Computed values

At the r2SCAN shifted to the HSE06 gap level, zinc(II) sulfide (P3m1) shows a photon energy at which the direct absorption coefficient reaches 1 μm⁻¹ of 3.44 eV, a computed optical absorption onset relative to Eg of 0.03 eV, a photon energy at which the direct absorption coefficient reaches 10 μm⁻¹ of 4.67 eV, an α_direct at λ = 589 nm of 0.00 per μm and a theoretical maximum power conversion efficiency of a 0.5 μm thick solar cell from direct absorption of 1.5 %.